{"compound": "AlB5N6", "space_group": "P-6m2", "method": "PET-OMAD-S+D3(BJ) (machine-learned potential)", "volume [Å3/atom]": 10.1}